First-principles data

| formula | system | functional | remark | result |
|---|---|---|---|---|
| alpha-quartz silica | Si_i, charge +2, C1 symmetry, local vibrational mode: the highest of 3 found about its light atoms, mostly of atoms other than the defect's Si, in a phonon gap | DFT (r2SCAN) | its lab check passed, but had no case like this; further local modes may be missing | change in harmonic wavenumber when the defect's silicon-28 atom is replaced by silicon-30 -1.9 cm^-1 |
| gaseous CoCl(OH)⁻ | triplet, anion of: chloro(hydroxo)cobalt | ωB97X-D3(BJ) | - | stockholder (Hirshfeld) charge on Co -0.12 e; stockholder (Hirshfeld) charge on Cl -0.47 e; q_Hirshfeld(OH) -0.41 e; Hirshfeld spin population on the Co atom 1.92; Hirshfeld spin population on the Cl atom 0.04; unpaired spin population on the hydroxyl ligand from Hirshfeld analysis 0.04 |
| InGaZnO4 quenched into the amorphous state at 3 K ps⁻¹ | O atom (bonded to 1 In, 1 Ga and 1 Zn; 3.66 Å from the defect) at an O vacancy holding one H (charge -1; as H on metal; the missing O was bonded to 2 Ga and 1 Zn; nearest metals Zn at 1.4 Å, Ga at 1.4 Å, Ga at 2.0 Å, Zn at 3.4 Å and Zn at 3.7 Å) | LAK on r2SCAN geometries | such values missed their lab check; a learned potential made the glass; it may ionize in a larger cell; metals trap two of the electrons, and in HSE06 such forms are almost never as stable as charge +1 | oxygen-17 quadrupolar coupling C_Q 4.17 MHz |
| amorphous phase of In-Ga-Zn-O with 10:1:1 cation stoichiometry | O atom (neighbours Ga at 1.88 Å (which has 4 O), In at 2.05 Å (5 O), Zn at 2.18 Å (5 O), In at 2.22 Å (6 O)), quenched sample no. 4, free of defects, convolved with a 1 eV broadening function, energies calibrated on the observed peak of ZnO | r2SCAN with half a core hole | such values missed their lab check; a learned potential made the glass | O K-edge absorption threshold (taken at a cross-section of 0.25 Mb) 532.14 eV; O K-edge XAS centroid (528–548 eV) 538.96 eV; O K-edge XANES peak energy (peak 1 of 2) 535.4 eV; energy of the 2nd of 2 maxima in the oxygen K-edge X-ray absorption spectrum 537.8 eV |